Compound, Space group, Case, Method, Remark, Result
Hf₄ZrC₄N, Imm2, -, PBEsol, -, "near-Fermi-level density of states (DOS, window half-width ≈ 0.4 eV) 0.155 states/eV per atom; mixing energy relative to Hf₄ZrN₅ and Hf₄ZrC₅ in the Immm structure -41.82 meV per atom"
In₂GeSiO₇, Cm, -, PBEsol, -, E_form -2.0 eV per atom
MgZnO2, P-4m2, "In substituting for Mg, under +2% of biaxial strain in the (001) plane, 25% In", PBE, -, lattice parameter along the a axis 3.350 Å; length of lattice vector c 4.628 Å; average nearest-neighbor distance at the 4-coordinate dopant site 2.130 Å; relative change in volume per atom 5.027 %
GeSi₁₁, P3m1, "neutral silicon monovacancy (site 10 of 11), supercell size: 36 atoms, chemical potential limit: Si-rich", r²SCAN, doubtful: it includes the strain energy of another functional's geometry, formation energy 4.1 eV